Compound  Space group  System  Functional  Result
Ag16Cd7Ge8TcTe8Se24  Cm  -  r2SCAN  volume 27.7 Å³/atom
Fe$_3$Al$_3$Ge$_2$  No. 2  -  r2SCAN  formation energy -0.03 eV/atom
Sr$_5$La$_6$Nb$_4$O$_{24}$  No. 88  -  HSE06  calculated least direct gap 4.68 eV; calculated band gap with spin-orbit coupling 4.67 eV; density 6.06 g/cm³; energy above competing phases 23 meV/atom
Ag$_2$HgGeTe$_3$S  No. 1  -  HSE06 with spin-orbit coupling  excess of the least direct gap over the band gap by HSE06 with spin-orbit coupling 0.00 eV; narrowing of HSE06's band gap by spin-orbit coupling 0.16 eV
Mn$_7$Fe  No. 229  -  r2SCAN  mean surface energy of the equilibrium shape 1.717 J/m²; share of the equilibrium shape on its main form of face 56 %; flatness of the equilibrium shape 1; elongation of the equilibrium shape 1; sphericity of the equilibrium shape 0.96; formation energy of a 5 nm particle 0.236 eV per atom
Li$_2$PdBr$_4$  No. 64  -  r²SCAN+rVV10  calculated band gap 1.27 eV
Ta$_2$Ge  No. 62  interstitial P  r2SCAN  binding energy of one added P atom -1.83 eV; volume that one added P atom takes up 17.5 Å³; change of the cell's net moment with one P atom added 0.00 μB
AsN$_9$  No. 14  -  HSE06  calculated least direct gap 4.56 eV; calculated band gap with spin-orbit coupling 4.51 eV